Calculated properties

Calculations on CsZnCmS$_3$ (Cmcm) with HSE06 hybrid DFT yield a computed E$_g$ (direct) of 3.64 eV and a computed E$_g$^SOC of 3.40 eV.
Calculations on YbOCl (R-3m) with r2SCAN+rVV10 yield a computed E$_g$ (direct) of 0.61 eV and a computed E$_g$^SOC of 0.57 eV.
With HSE06 hybrid DFT, we obtain for Rb2TbBiSe4 (P2/m) (remark: 4f levels left out) a computed E$_g$ (direct) of 2.56 eV.
With HSE06 hybrid DFT, we obtain for TlMoF6 (C2/m) a computed E$_g$ (direct) of 2.06 eV.
With HSE06 hybrid DFT, we obtain for Ag2GaCrF8 (Cmmm) a computed E$_g$ (direct) of 4.06 eV.
Calculations on RaFe$_2$OS$_2$ (Pmmn) with HSE06 hybrid DFT yield a computed E$_g$ (direct) of 3.05 eV and a computed E$_g$^SOC of 2.95 eV.
With GW (G0W0 from r2SCAN), we obtain for silver aluminum fluoride (Ag$_2$AlF$_5$) (Immm) a computed E$_g$ (direct) of 4.93 eV, a quasiparticle weight at the valence band maximum of 0.78, a Z(CBM) of 0.85, a computed E$_g$^SOC of 4.79 eV and a computed min. direct gap (incl. SOC) of 4.87 eV.
Calculations on Cs$_2$Sn(NH$_2$)$_6$ (P$\bar{3}$) with r2SCAN+rVV10 yield a computed E$_g$ (direct) of 3.37 eV and a computed E$_g$^SOC of 3.34 eV.
With HSE06 hybrid DFT, we obtain for platinum tin selenide (PtSnSe$_4$) (C2/m) a computed E$_g$ (direct) of 1.63 eV, a computed E$_g$^SOC of 0.99 eV and a computed min. direct gap (incl. SOC) of 1.58 eV.
Calculations on rubidium strontium cerium chloride (RbSrCeCl$_6$) (P$\bar{3}$1c) with HSE06 hybrid DFT yield a computed E$_g$ (direct) of 4.86 eV.
Calculations on BaBiO$_2$F (P2$_1$/m) with HSE06 hybrid DFT yield a computed E$_g$ (direct) of 4.31 eV, a computed E$_g$^SOC of 3.83 eV and a computed min. direct gap (incl. SOC) of 4.26 eV.
Calculations on La3BiMn8O20 (Pm) with HSE06 hybrid DFT yield a computed E$_g$ (direct) of 2.87 eV and a computed E$_g$^SOC of 2.82 eV.